| Crystal | Symmetry | Case | Functional | Remark | Result |
|---|---|---|---|---|---|
| tantalum monophosphide | I4_1md | isolated 2.85 nm thick (001) slab, thickness 20 atomic layers, Ta-terminated upper face and a different lower face, T = 300 K, current flow along the less resistive in-plane <100> axis, decomposed by projection onto atom-centered spheres | r2SCAN meta-GGA | magnetic here, unlike the bulk, perhaps spuriously; functionals differ widely on its moments | fraction of the ballistic conductance carried by layer 1 from the top (Ta) 27.5 %; fraction of the ballistic conductance carried by layer 2 from the top (P) 1.1 %; fraction of the ballistic conductance carried by layer 3 from the top (Ta) 12.1 %; fraction of the ballistic conductance carried by layer 4 from the top (P) 0.8 %; fraction of the ballistic conductance carried by layer 5 from the top (Ta) 7.5 %; fraction of the ballistic conductance carried by layer 6 from the top (P) 0.6 % |
| osmium monosilicide | Pm-3m | isolated 2.97 nm thick (111) slab, 35 atomic planes, both outermost planes Si, [10-1] transport at 300 K, from projections onto atom-centered spheres | r2SCAN meta-GGA | - | fraction of the ballistic conductance carried by layer 7 from the top (Si) 1.6 %; fraction of the ballistic conductance carried by layer 8 from the top (Os) 4.1 %; fraction of the ballistic conductance carried by layer 9 from the top (Si) 1.4 %; fraction of the ballistic conductance carried by layer 10 from the top (Os) 4.1 %; fraction of the ballistic conductance carried by layer 11 from the top (Si) 1.3 %; fraction of the ballistic conductance carried by layer 12 from the top (Os) 3.8 % |
| Ni2Al3 | P-3m1 | isolated 2.84 nm thick (10-10) slab, 25 atomic planes, both outermost planes Al, [1-210] transport at 300 K, from projections onto atom-centered spheres | r2SCAN meta-GGA | - | fraction of the ballistic conductance carried by layer 7 from the top (Al) 0.6 %; relative contribution of atomic layer 8 from the top (aluminum and nickel) to the ballistic conductance 6.4 %; relative contribution of atomic layer 9 from the top (aluminum and nickel) to the ballistic conductance 5.9 %; fraction of the ballistic conductance carried by layer 10 from the top (Al) 0.6 %; relative contribution of atomic layer 11 from the top (aluminum and nickel) to the ballistic conductance 5.9 %; relative contribution of atomic layer 12 from the top (aluminum and nickel) to the ballistic conductance 6.3 % |
| CuAl2 | I4/mcm | free-standing 0.75 nm thick (101) film, 12 atomic layers, both faces Al-terminated and cut 0.34 Å above the next Cu layer, with 4.3 Cl atoms/nm² adsorbed in an ordered layer on the top face, 300 K, current along [1-1-1], by projection on atomic spheres | r2SCAN meta-GGA | - | fraction of the ballistic conductance carried by layer 6 from the top (Al) 5.9 %; fraction of the ballistic conductance carried by layer 7 from the top (Al) 4.5 %; fraction of the ballistic conductance carried by layer 8 from the top (Cu) 14.7 %; fraction of the ballistic conductance carried by layer 9 from the top (Al) 5.1 %; fraction of the ballistic conductance carried by layer 10 from the top (Al) 4.8 %; fraction of the ballistic conductance carried by layer 11 from the top (Cu) 14.2 % |
| W | Im-3m | free-standing 1.12 nm thick (110) film, 5 atomic layers, with 7 H atoms/nm² adsorbed in an ordered layer on the top face, 300 K, current along [1-1-1], by projection on atomic spheres | r2SCAN meta-GGA | - | relative contribution of adsorbed hydrogen to the ballistic conductance 0.3 %; layer-resolved ballistic conductance fraction (layer 1 from the top) 27.6 %; layer-resolved ballistic conductance fraction (layer 2 from the top) 14.7 %; layer-resolved ballistic conductance fraction (layer 3 from the top) 14.4 %; layer-resolved ballistic conductance fraction (layer 4 from the top) 13.5 %; layer-resolved ballistic conductance fraction (layer 5 from the top) 29.5 % |
| niobium monoarsenide | I4_1md | isolated 1.13 nm thick (112) slab, [1-10] transport at 300 K, asymmetrically terminated film of 10 atomic planes, Nb-terminated top side decorated with ordered F adatoms at an areal density of 3.2 nm⁻², using atomic-sphere projection weights | r2SCAN meta-GGA | magnetic here, unlike the bulk, perhaps spuriously; functionals differ widely on its moments; very sensitive to the Fermi level | relative contribution of adsorbed fluorine to the ballistic conductance 0.8 %; fraction of the ballistic conductance carried by layer 1 from the top (Nb) 34.6 %; fraction of the ballistic conductance carried by layer 2 from the top (As) 4.7 %; fraction of the ballistic conductance carried by layer 3 from the top (Nb) 9.9 %; fraction of the ballistic conductance carried by layer 4 from the top (As) 1.0 %; fraction of the ballistic conductance carried by layer 5 from the top (Nb) 8.5 % |